{"formula": "AsSF", "sg": "#4", "xc": "r²SCAN+D3(BJ)", "conduction-band effective mass [mₑ]": 0.68}
{"formula": "Li2SnF6", "sg": "P321", "case": "-1% biaxial strain in the (10-10) plane", "xc": "DFT (PBEsol)", "remark": "doubtful: the cell isn't fully relaxed", "conduction-band effective mass [mₑ]": 0.78}
{"formula": "Al₃PO₇", "sg": "#160", "xc": "DFT-LDA", "conduction-band effective mass [mₑ]": 0.44}
{"formula": "C₅H₁₃N₃O₃", "sg": "#2", "case": "+1% biaxial strain in the (001) plane", "xc": "r²SCAN+rVV10", "remark": "doubtful", "conduction-band effective mass [mₑ]": 6.51}
{"formula": "NiO (nickel oxide)", "sg": "#166", "case": "+1.5% uniaxial strain along [1-100]", "xc": "TM", "remark": "doubtful", "conduction-band effective mass [mₑ]": 1.00}
{"formula": "SrTiO₃ (strontium titanate)", "sg": "#99", "case": "on the lattice of BaTiO3", "xc": "rev-vdW-DF2", "conduction-band effective mass [mₑ]": 0.65, "measured": "SrTiO3 (phase not stated): electron mass 4.9 m_e (5.3e+20 carriers per cm³, 4.2 K, density-of-states, all ellipsoids, n-type hydrogen-reduced, magnetic susceptibility)"}
{"formula": "AuCl₃ (gold(III) chloride)", "sg": "#14", "case": "-1% biaxial strain in the (001) plane", "xc": "rev-vdW-DF2", "conduction-band effective mass [mₑ]": 1.76}
{"formula": "C26H10F4S4", "sg": "P21/c", "case": "at 2 GPa", "xc": "GAM", "conduction-band effective mass [mₑ]": 4.37}